DFT results

- α-quartz SiO2 [P3221], interstitial sodium neighboring a substitutional tin impurity at the silicon site, charge 0, spin 1/2, about C1 symmetry, nucleus: O with 1 Si at 1.60 Å, 1 Sn at 2.05 Å and 1 Na at 2.42 Å, 2.05 Å from the atom with the most spin: HSE ¹⁷O principal hyperfine coupling constant (smallest in magnitude) -69.0 MHz, oxygen-17 hyperfine interaction tensor eigenvalue with the middle absolute value -69.3 MHz, largest-magnitude principal value of the ¹⁷O hyperfine tensor -152 MHz, core-polarization contribution to the ¹⁷O isotropic hyperfine coupling constant 22.0 MHz